DFT results

| crystal | space group | system | theory | remark | result |
|---|---|---|---|---|---|
| stibnite Sb2S3 | Pnma, no. 62 | Hg_Sb center (3-fold site), substituted fraction x = 1/16 | DFT-LDA | doubtful: it includes the strain energy of another functional's geometry | substitution energy 1.16 eV |
| Mo3WTaN5 | P3m1, no. 156 | neutral Ta_W center, 40-atom supercell, referenced to the pure elements | DFT-LDA | doubtful: it includes the strain energy of another functional's geometry | ΔEf -2.18 eV |